| Crystal | Symmetry | System | Functional | Remark | Result |
|---|---|---|---|---|---|
| gas-phase dissociation Ru(chd)(CO)2 → Ru(CO)2 + chd | - | chd: 1,3-cyclohexadiene | B2GP-PLYP-D3(BJ)//ωB97X-D3(BJ) | not checked against measurements | bond dissociation energy D_0 2.92 eV |
| tantalum atom replacing molybdenum in a free-standing 2H-MoSe<sub>2</sub> monolayer | - | - | r2SCAN+rVV10 | not checked against measurements | neutral-defect formation energy versus bcc Ta and bcc Mo -0.30 eV |
| reaction Rh(C2H4)2(Cp)* → Rh(cyclo[CCHCHCHCH])(C2H4)2* + H* on Rh(111) precovered with 1.9 (Cp) per nm² | - | 1.57 nm² surface supercell | optB88-vdW//rev-vdW-DF2 | the same calculation in rev-vdW-DF2 missed its lab check on clean surfaces' barriers | forward activation barrier from the adsorbed reactant 0.44 eV; coverage-induced shift of the transition-state energy from its clean-surface value, both relative to the gas phase 0.18 eV |
| a-In-Zn-O (cation ratio In:Zn = 1:5) | - | O atom (bonded to 1 In and 3 Zn at 1.92 to 2.13 Å) (the lower in coupling of 2 such), pristine, quenched model 2 | LAK on r2SCAN geometries | such values missed their lab check; a learned potential made the glass; the sign means little, as η is near 1 | ¹⁷O QCC (C_Q) -1.27 MHz |
| free-standing (001) slab of polar orthorhombic (Pca21) HfO<sub>2</sub> with 6 cation layers | - | bulk P ∥ c, 1×2 cell, 3 × [F⁻(ads) on the +P face, substitutional F_O on the −P face] per 52 Å² cell | HSE06 on r2SCAN+rVV10 geometries | not checked against measurements; it may have no barrier to the lower form; only metastable | vacuum level difference between the polar faces (positive minus negative) -0.58 eV |
| HCl on unpassivated TiC(100) | - | coverage 0.82 per nm², reacted: split into Cl (on Ti) and H (on C), 1 Cl-H bond opened | r2SCAN+rVV10 | - | non-local van der Waals contribution to the adsorption energy -0.14 eV |
| the aqueous cleavage of the Ge-O bond of GeF3-OSiH3 (a cluster model of SiGe's oxide) by HCl | - | 3 further explicit waters, etchant at 1 mol/L, its parts already together, associative path | r2SCAN-D4/SMD//B3LYP-D4 | this method missed its lab check; the change with temperature is unreliable | log10 of the pseudo-first-order Eyring rate constant per bond in s⁻¹ at 80 °C and 1 mol/L preassociated etchant 6.6 |
| gas-phase reaction Si(OH)4 → Si(OH)3 + OH | - | - | r2SCAN-D4//PBE0-D3(BJ) | not checked against measurements | bond dissociation enthalpy (BDE) at 298 K 547.7 kJ mol⁻¹ |
| zinc-blende BP | F-43m | N on P's site, neutral, 1e20 defects/cm³ | PBEsol (partly with r2SCAN force constants) + T-matrix and Boltzmann transport | the same calculation in r2SCAN missed its lab check | thermal conductivity (lattice part, 200 K) 645 W m-1 K-1; thermal conductivity (lattice part, 400 K) 263 W m-1 K-1; thermal conductivity (lattice part, 600 K) 169 W m-1 K-1 |
| gaseous YCl3 | - | - | ωB97X-D3(BJ) | - | dipole moment 0.06 D |
| the gas-phase ion-pair formation e⁻ + AlCl(OH)2 → AlCl(OH)⁺ + OH⁻ + e⁻ | - | - | B2GP-PLYP-D3(BJ)//ωB97X-D3(BJ) | not checked against measurements | thermochemical onset at 0 K 11.24 eV |
| Co(CO)<sub>3</sub>(NO) on the Al/Co-terminated (110) surface of CoAl | - | - | r2SCAN+rVV10//rev-vdW-DF2 | the same calculation in rev-vdW-DF2 missed its lab check; some starts fell apart, so it may be short-lived; the slab's lower magnetic state isn't used | binding energy to the surface (negative if bound) -3.20 eV; formation energy E<sub>f</sub> with respect to solid cobalt and gaseous CH<sub>4</sub>, H<sub>2</sub>O, NH<sub>3</sub> and H<sub>2</sub> 6.86 eV |
| vapor-phase conversion of HfI<sub>4</sub> and AlH(CH<sub>3</sub>)<sub>2</sub> into HfHI<sub>3</sub> and Al(CH<sub>3</sub>)<sub>2</sub>I by exchange of ligands | - | - | ωB97X-D3(BJ) | - | r(Hf–H) for the bond formed in the first product 1.82 Å; Mayer bond order (MBO) of the newly formed Hf–H bond in the first product 0.99; q<sub>Hirshfeld</sub>(Hf) in product 1 0.46 e; r(Al–I) for the bond formed in the second product 2.47 Å; Mayer's bond order for the new aluminum-iodine bond in the second-listed product 1.13; net charge on Al in the second product from Hirshfeld population analysis 0.53 e |
| dissociation AlH<sub>2</sub>(Me-amd)* → AlH<sub>2</sub>* + Me-amd* on the Al/Sc-terminated Al<sub>3</sub>Sc(111) surface | - | Me-amd: N,N'-dimethylacetamidinate | harmonic transition-state theory on r2SCAN+rVV10//rev-vdW-DF2 | the same calculation in rev-vdW-DF2 missed its lab check on barriers; DFT didn't follow the whole path | log10 k<sub>fwd</sub> (s⁻¹) at 200 °C 10.3; log10 k<sub>fwd</sub> (s⁻¹) at 300 °C 11.2; log10 k<sub>fwd</sub> (s⁻¹) at 400 °C 11.7; log10 k<sub>b</sub> (s⁻¹ per site, unit coverages) at 300 °C 6.4; log10 of the reactive sticking coefficient at 300 °C 0.0 |
| HfSiO4 | I41/amd | B on Si's site next to a vacancy of O, in its lowest form at each charge | hybrid DFT (HSE06) | not checked against measurements | relaxation volume of the defect with charge 0 -5.1 Å3 |
| single Ru atom on Se-deficient freestanding monolayer 1T-PtSe<sub>2</sub>, one Se atom removed from the top surface | - | - | rev-vdW-DF2 on r2SCAN+rVV10 geometries | not checked against measurements; the top is a crossing of two electronic states; this method shows no barrier at that structure | bottom-to-top penetration barrier (E<sub>b</sub>) from the as-landed adsorbed state -0.16 eV |
| indium(III) nitride (InN) | P6<sub>3</sub>mc, No. 186 | (0001) intrinsic stacking fault with ...ABABCACA... stacking, hole concentration 10×10²⁰ cm⁻³ | DFT (r2SCAN) | - | expansion normal to the fault plane 0.036 Å |
| amorphous In-Ga-Zn-O (In:Ga:Zn = 2:2:1) | - | mean spectrum of 32 random O atoms, free of defects, 1 eV spectral broadening, measured ZnO peak used as the energy calibration standard | r2SCAN with half a core hole | such values missed their lab check; a learned potential made the glass | photon energy at which the O K-edge absorption cross section first reaches 0.25 Mb 531.71 eV; absorption-weighted mean photon energy ⟨E⟩ at the O K edge from 528 to 548 eV 538.70 eV; O K-edge XAS peak position (only peak) 538.0 eV |
| amorphous SiO2 with 4.1 OH per nm² | - | band of the symmetric C-H stretch of CH3 bonded to C (one mode per cell) at the reacting site after the step O-H* + Si(nPr)Cl3 → O-Si(nPr)Cl2* + HCl, 1.5 nm² cell | r2SCAN+rVV10 | such values missed their lab check in r2SCAN+rVV10; one small patch, and a learned potential made the glass; the product may have lower forms | harmonic frequency 3020 cm-1; anharmonic frequency (Morse estimate) 2891 cm-1; harmonic frequency ω of the deuterated analog (D for H) 2169 cm-1 |
| Y(MeCp)3 adsorbed on hydroxylated α-Al2O3(0001), with 15.3 bridging OH per nm² | - | coverage 0.73 per nm², intact | r2SCAN+rVV10 | - | closest nonbonded contact between adsorbate Y and surface H 3.36 Å; maximum adsorption-induced Y–C bond length change 0.116 Å; largest Δr(C–C) upon adsorption 0.012 Å |
| anatase titania | - | F-on-O substitution neighboring a Ti vacancy defect (FO–VTi), charge -3, atom: O with 2 Ti at 1.80 to 1.84 Å, 2.0 Å from the defect | r2SCAN ΔSCF | such values missed their lab check | O 1s core-level binding energy shift from the defect-free crystal -0.46 eV; initial-state component of the oxygen 1s XPS chemical shift, referenced to the defect-free host -0.35 eV; final-state contribution to the O 1s core-level shift relative to the perfect crystal -0.11 eV |
| fully H-covered 4H-SiC(0001) with one adatom on each top Si site | - | reaction Si-H* + MoOCl4 → Si-Cl* + MoHOCl3, in-plane cell area 0.98 nm², pressure of the gas 10 Pa | transition-state theory on rev-vdW-DF2//r2SCAN+rVV10 | this method missed its lab check on sticking probabilities; an electron probably moves on adsorption; on the hexagonally stacked one of this polytype's two terraces; with estimated vibrations | Arrhenius activation energy of the reaction from the adsorbed state at 250 °C 1.75 eV; log10 of the first-order rate constant for reaction of the adsorbed species, in s⁻¹, at 250 °C -4.8 |
| tetragonal (P42/nmc) HfO<sub>2</sub> co-doped with Al on 6.25% and Y on 6.25% of the cation sites, with compensating vacancies on 3.12% of the O sites | - | zero pressure, one Hf<sub>28</sub>Al<sub>2</sub>Y<sub>2</sub>O<sub>62</sub> SQS | HSE06 on r2SCAN+rVV10 geometries | the same calculation in r2SCAN+rVV10 missed its lab check; the polar phase is strongly distorted; the tetragonal cell is distorted, and is tetragonal only on average | E − E_Pca2_1 -44.5 meV per formula unit |
| AbC AbC stacking configuration of the parallel PtSe<sub>2</sub>-on-ZrS<sub>2</sub> bilayer | - | stacking order: bottom → top, anions: uppercase, in-plane lattices: strained to match | rev-vdW-DF2 | not checked against measurements | calculated E<sub>gap</sub> 0.35 eV |
| 8-cation-layer free-standing (100) slab of NaCl-type MgO (Fm-3m) | - | (2×2) cell, 2 HCl(ads)/35 Å² on each side | one-shot HSE06 on r2SCAN+rVV10 orbitals and geometries | not checked against measurements; sensitive to the arrangement of H; the k-mesh can miss a band edge | IE (higher-E<sub>vac</sub> face) 9.36 eV; lower of the two faces' vacuum levels minus the valence band edge energy 7.72 eV; E<sub>EA</sub> on the high-vacuum-level side of the film 4.24 eV; electron affinity relative to the lower of the film's two vacuum levels 2.60 eV; calculated E<sub>gap</sub> (counting any surface states) 5.12 eV |
| Ti(NH<sub>2</sub>)⁻ formation through loss of neutral NH<sub>2</sub> in DEA to gaseous Ti(NH<sub>2</sub>)<sub>2</sub> | - | - | PBE0-D3(BJ)//ωB97X-D3(BJ) | not checked against measurements | thermochemical onset at 0 K 3.37 eV |
| the gas-phase dissociative ionization e⁻ + ScCl → Sc⁺ + Cl + 2 e⁻ | - | - | ωB97M-V//ωB97X-D3(BJ) | not checked against measurements; a ground state's spin is unsure; spin-contaminated | thermochemical onset at 0 K 10.99 eV |
| CaF2-type nickel disilicide | - | S-on-Ni substitution (SNi) | RPBE | not checked against measurements | Ω<sub>rel</sub> 12.9 Å3; dE_f/dε for biaxial strain in the (001) plane, tension positive -64 meV/%; ∂E<sub>form</sub>/∂ε for [100] uniaxial loading with free lateral relaxation, tensile strain positive -19 meV/% |
| phosphosilicate glass with one P to eight Si (modelled as Si32P4O74) | - | one NH3 molecule, at one cell's lowest site, centred 2.41 Å from the nearest atom of the undisturbed glass, closest contact H to O 1.80 Å | rev-vdW-DF2 on r2SCAN+rVV10 geometries | not checked against measurements; the glass is a bond-switching model | solution energy E<sub>sol</sub> (gas-phase reference, negative = bound) -0.63 eV |
| dissociation of adsorbed SiFCH<sub>3</sub> into adsorbed CH<sub>3</sub> and SiF on the Si-terminated (112) surface of tetragonal MoSi<sub>2</sub> | - | - | harmonic transition-state theory on rev-vdW-DF2 | this method missed its lab check on barriers; the surface itself rearranges | log10 k<sub>b</sub> (s⁻¹ per site, unit coverages) at 300 °C 1.7 |
| amorphous InGaZnO4 | - | Ga atom (bonded to 3 O and 1 H; to 4 O without the defect; 1.75 Å from the defect) at an O vacancy holding two H (charge +2; as one H on metal and a hydroxyl; the missing O was bonded to 2 Ga and 1 Zn; nearest metals Ga at 1.8 Å, Ga at 1.9 Å, Zn at 2.5 Å, Zn at 3.9 Å and Ga at 3.9 Å) | DFT (r2SCAN) | such values missed their lab check; a learned potential made the glass | ⁷¹Ga quadrupole coupling C_Q (eQV_zz/h) 26.8 MHz; quadrupolar asymmetry parameter η<sub>Q</sub> 0.82 |
| amorphous In-Ga-Zn-O (In:Ga:Zn = 10:1:1) | - | O atom (neighbours In at 2.16 Å (which has 5 O), In at 2.16 Å (6 O), In at 2.19 Å (5 O), In at 2.29 Å (5 O)), undefected host, quenched structure no. 3, broadening width 1 eV, energies corrected to reproduce the experimental peak in ZnO | LAK with a full core hole on r2SCAN geometries | such values missed their lab check; a learned potential made the glass | photon energy at which the O K-edge absorption cross section first reaches 0.25 Mb 531.70 eV; absorption-weighted mean photon energy ⟨E⟩ at the O K edge from 528 to 548 eV 538.01 eV; energy of the 1st of 2 peaks in the oxygen K-edge X-ray absorption spectrum 533.4 eV; E<sub>peak</sub> (O K-edge XAS, 2nd of 2 peaks) 536.1 eV |